compound; symmetry; system; method; remark; energy of formation [eV]
ordered Hf₀.₂₅Zr₀.₅Ti₀.₂₅O₂; I-4; neutral hafnium vacancy (V_Hf), 48-atom cell, from the pure elements; RPBE; doubtful: it includes the strain energy of another functional's geometry; 15.6
AlIn₂As₃; I-4m2; neutral indium vacancy (V_In), 30-atom cell, from the pure elements; r2SCAN; -; 4.0
Al₆MoTi; C2/m; neutral aluminum vacancy (V_Al) (next to 8 Al, 3 Mo and 1 Ti), 24-atom cell, from the pure elements; r2SCAN; -; 2.2
ordered Si₀.₀₆₂₅Ge₀.₉₃₇₅; P3m1; neutral germanium vacancy (V_Ge) (site 9 of 15), 48-atom cell, Ge-rich; LDA; doubtful: it includes the strain energy of another functional's geometry; 2.9
β-Sn₃N₄; -; neutral nitrogen vacancy (V_N) (site 1 of 2), 28-atom cell, Sn-rich; PBE+D3(BJ); doubtful: it includes the strain energy of another functional's geometry; 1.5
antifluorite Mg₂Ge; Fm-3m; neutral germanium vacancy (V_Ge), 24-atom cell, Mg-rich; PBEsol; -; 1.5
rock-salt TlBr; Fm-3m; neutral Tl interstitial, 32-atom cell, Br-rich; PBE; doubtful; 3.4
W3Mo; P2/m; neutral W vacancy (site 2 of 2), 32-atom cell, Mo-rich; PBEsol; -; 3.3